Q: What does DFT (LDA) give for the S_{Se} defect in pyrite-type PdSe₂ (1 of 16 replaced)?
A: The density of states N(E) averaged over approximately E_F ± 0.4 eV is 0.566 states/eV per atom.

Q: What does DFT (LDA) give for NbWSe₃S (Cm) (remark: doubtful)?
A: The density of states N(E) averaged over approximately E_F ± 0.4 eV is 0.482 states/eV per atom.

Task: estimate the DFT-PBE result for Hf₃Ta₉In₁₀ (C2/m).
Answer: density of states N(E) averaged over approximately E_F ± 0.4 eV 0.641 states/eV per atom and enthalpy of mixing ΔH_mix from the P63/mmc end members Ta₆In₅ and Hf₆In₅ -0.796 meV atom⁻¹

Task: estimate the optB86b-vdW result for the In_{Ge} defect in YCo₂Ge₂ (I4/mmm) (1 of 10 replaced) (remark: doubtful: the average over energy may be far from the value at the Fermi level itself, and can even change the other way).
Answer: density of states N(E) averaged over approximately E_F ± 0.4 eV 0.674 states/eV per atom